tetragonal Re2Al in I4/mmm, No. 139, V_Re / RPBE (remark: the same calculation in r2SCAN missed its lab check on diffusion in compounds) / effective formation energy (stoichiometric crystal at 300 °C): 2.42 eV
amorphous In-Ga-Zn oxide (In:Ga:Zn = 4:2:3), O atom (bonded to 2 In and 1 Ga at 1.81 to 2.17 Å), defect-free, quenched sample 3 / LAK on r2SCAN geometries (remark: such values missed their lab check; a learned potential made the glass) / quadrupole coupling C_Q of ¹⁷O: 4.52 MHz